First-principles data

Crystal; Symmetry; System; Functional; Remark; Result
wurtzite AlN; P63mc; O on N's site, charge -1, O relaxed off the site; HSE06 (partly with r²SCAN force constants) + T-matrix; "not checked against measurements; the defect's scattering is probably a little low; a weak resonance can come from the cell's size"; resonance frequency for phonon scattering 2.3 THz
alpha-quartz SiO2; P3221; P on O's site, charge 0, spin 1/2, about C1 symmetry, nucleus: O with 2 Si at 1.61 Å, 2.97 Å from the atom with the most spin; HSE06 hybrid DFT; -; "¹⁷O A-tensor eigenvalue of smallest magnitude -8.16 MHz; ¹⁷O principal hyperfine coupling constant (middle by magnitude) -8.19 MHz; largest-magnitude principal value of the ¹⁷O hyperfine tensor -14.7 MHz; core correction A_1c to the ¹⁷O Fermi-contact hyperfine coupling 1.43 MHz"
low-density a-InGaZnO4 (ρ = 4.75 g/cm³); -; "O atom (bonded to 1 In and 2 Ga; 3.71 Å from the defect) at interstitial H (charge -1; as H on metal; nearest metals In at 1.7 Å, In at 3.0 Å, Ga at 3.2 Å, In at 3.3 Å and Zn at 3.6 Å)"; r2SCAN meta-GGA; "such values missed their lab check; a learned potential made the glass; usually not the lowest form at this charge"; "¹⁷O C_Q 4.12 MHz; quadrupolar asymmetry parameter η_Q 0.21"
monoclinic HfO2; P21/c; interstitial Cu, charge 0, spin 1/2, about C1 symmetry, nucleus: Hf with 7 O at 2.08 to 2.26 Å and 1 Cu at 2.70 Å, 2.7 Å from the atom with the most spin; DD-PBE0 on HSE06 geometries; this charge is never the stable one; ∫(ρ↑ − ρ↓) dV over the atom's Voronoi cell 0.109 electrons
Cu(111) (one adatom); -; added Cu atom (originally bonded to 3 Cu) carrying 2 tfac (tfac = trifluoroacetylacetonate), lateral cell area of 1.37 nm²; r²SCAN+rVV10; "a state may be metastable; crowded by its periodic images"; "Bader net atomic charge (NAC) of Cu 0.67 e; total ligand charge by Bader partitioning -1.46 e; Δz of the Cu atom (positive outward) 0.09 angstrom; shortest Cu–surface bond length 2.39 angstrom; number of bonds anchoring the copper atom to the surface that remain 3"
atomic H adsorbed on Si(100)-(2×1), with one OH and one H on each dimer, and every OH on the same side of the row; -; surface concentration 0.85E14 cm-2; ωB97M-V//r²SCAN+rVV10; "not checked against measurements; a bond of the surface opens"; "binding energy to the surface (negative if bound) -1.25 eV; adsorption energy with respect to 1/2 H2(g) 1.11 eV"
pristine NiAl(110); -; "I atom (bonded to Ti, and to Al of the surface; one of 2 alike) of intact adsorbed TiI4, areal coverage of 1.08 per square nanometer"; RPBE ΔSCF on r²SCAN+rVV10 geometries; "its lab check passed, but had no case like this; at best metastable, as a reacted form is lower"; BE(I 3d5/2) relative to the Fermi edge with single-line experimental calibration 619.47 eV
non-crystalline In-Zn oxide of metal composition In:Zn = 1:2; -; "O atom (neighbours Zn at 2.02 Å (which has 4 O), Zn at 2.03 Å (4 O), In at 2.08 Å (4 O), In at 2.29 Å (6 O); 5.34 Å from the defect) at an O vacancy (charge +1; the missing O was bonded to 2 In and 2 Zn; nearest metals Zn at 2.1 Å, Zn at 2.2 Å, In at 2.3 Å, In at 2.6 Å and Zn at 3.3 Å)"; HSE06 on r²SCAN geometries; "not checked against measurements; a learned potential made the glass; it may ionize in a larger cell; this form is never the stable one in HSE06"; "Fermi contact coupling A_iso of ¹⁷O -41.0 MHz; ¹⁷O hyperfine tensor eigenvalue closest to zero -30.4 MHz; principal ¹⁷O hyperfine coupling constant of intermediate magnitude -30.7 MHz; ¹⁷O hyperfine principal value (largest in magnitude) -61.8 MHz"
(101) surface of anatase TiO2, initially clean, following adsorption of 5.2 HCl nm⁻²; -; lateral cell area of 1.16 nm²; RPBE//r²SCAN+rVV10; -; surface-modification-induced change in vacuum level relative to the electrostatic potential at the slab center 0.83 eV
(110)-oriented germanium with hydrogen surface termination outside the reaction site; -; band of the bend of GeH bonded to three Ge (2 modes per cell) at the reacting site before the step GeH4(g) → GeH3* + H* (at two bonded surface atoms (bare Ge and bare Ge)), lateral cell size 1.4 nm²; r²SCAN+rVV10; -; "intensity-weighted ⟨ν̃_harm⟩ 578 cm^-1; ω_harm (D in place of H) 412 cm^-1"
cluster of 3 Rh atoms on pristine, unpassivated wurtzite ZnO(10-10); -; no reaction with the surface; DFT (PBEsol); the same calculation in r2SCAN+rVV10 missed its lab check; energy of the heaped or upright form less the flat-lying form 0.95 eV
clean Ru(0001); -; "In atom (in C2H6In; bonded to 2 C, and to 3 Ru of the surface) of the adsorbed product of the step InMe3 → InMe2* + Me*, areal coverage of 0.99 per square nanometer"; RPBE ΔSCF on r²SCAN+rVV10 geometries; "not checked against measurements; the product may have lower forms"; core-level In 3d5/2 binding-energy shift (relative to In bonded to 3 C in gaseous InMe3, after adding the adsorbate-free surface's work function) -2.07 eV
one molecule of CH4 on a suspended monolayer h-BN membrane lacking one nitrogen atom and the three atoms bonded to it (all 6 pore-rim atoms replaced by oxygen); -; -; transition-state theory on r²SCAN+rVV10; "not checked against measurements; rough, by a factor of ten or more; no tunnelling"; "log10 of the permeation rate per pore in s⁻¹ from the gas at 1 bar and 25 °C -29.1; common logarithm of the kinetic prefactor in s⁻¹ for transmission through one opening from gas at 1 bar and 25 °C 2.7; log10 of the permeation rate per pore in s⁻¹ from the gas at 1 bar and 400 °C -10.0; common logarithm of the kinetic prefactor in s⁻¹ for transmission through one opening from gas at 1 bar and 400 °C 4.1"
clean (0001) face of Al2O3 in the alpha phase; -; "surface Al atom (bonded to 5 O; 1.6 Å below the adsorbate-free surface's top heavy atom; one of 2 alike) beside intact adsorbed MoOCl4, areal coverage of 0.73 per square nanometer"; PBEsol ΔSCF on r²SCAN+rVV10 geometries; "its lab check passed, but had no case like this; partly dissociated, with a bond stretched by over 18%; a bond of the surface opens"; Al 2p3/2 core-level shift with respect to the substrate line 0.01 eV
monoclinic zirconia; -; (F_i–H_i) defect complex, charge -1, spin 1/2, about C1 symmetry, nucleus: Zr with 7 O at 2.06 to 2.23 Å, 3.42 Å from the atom with the most spin; r²SCAN on HSE06 geometries; "hardly checked against measurements for such a metal; this charge is never the stable one; much of the isotropic part may be the PAW potential's error; the isotropic part is numerically unsure by about 3 MHz; the orbital term is left out, and may be large; the isotropic part lacks core polarization; in a test radical the isotropic part was over 25% off the all-electron value"; isotropic ⁹¹Zr HFCC -2.03 MHz
pristine NiO(100) surface; -; reaction Ni* + HfCl4(g) → [1 Hf in Ni's place, with 2 Cl adsorbed]* + NiCl2(g) at a top Ni atom (originally bonded to 5 O), lateral cell area of 1.38 nm²; r²SCAN+rVV10; not checked against measurements; reaction energy for the conversion step -1.46 eV